r²SCAN gives InBa2 [No. 139] a K0 of 14 GPa.
r²SCAN gives MnNiCuS4 [No. 74] a K0 of 96 GPa.
r2SCAN+rVV10 predicts that RuCs3O3 [No. 63] has a K0 of 32 GPa.
r²SCAN gives SnNi6Sb [No. 123] a K0 of 188 GPa.
r2SCAN+rVV10 gives mitrofanovite Pt3Te4 a K0 of 66 GPa.
r2SCAN+rVV10 gives GaPdCaBa [No. 160] a K0 of 23 GPa.
r²SCAN predicts that Mn3Nb2Ge [No. 166] has a K0 of 127 GPa.
r²SCAN predicts that WBa3O6 [No. 14] has a K0 of 104 GPa.
r²SCAN predicts that PdNi4Se8 [No. 12] has a K0 of 58 GPa.
r²SCAN gives IrNiW [No. 44] a K0 of 320 GPa.
r2SCAN+U predicts that CoLaB5O10 [No. 14] has a K0 of 160 GPa.
r²SCAN gives Ga9ScY2 [No. 123] a K0 of 75 GPa.
r²SCAN gives AuPt2Ti [No. 59] a K0 of 224 GPa.
r²SCAN predicts that Ga3Sr3SbSi2O14 [No. 150] has a K0 of 111 GPa.
r²SCAN predicts that Ba4La2Cu6O13 [Fmmm] has a K0 of 108 GPa.
r2SCAN+U predicts that FeMnBi2O6 [No. 1] has a K0 of 100 GPa.